gaseous Nb(NtBu)Cl2⁻, triplet, anion of: (tert-butylimido)dichloroniobium; PBE0-D3(BJ)//ωB97X-D3(BJ) (remark: the singlet is spin-contaminated, so the true gap may differ much; a ground state's spin is unsure); singlet energy relative to the triplet (without ZPE): 0.17 eV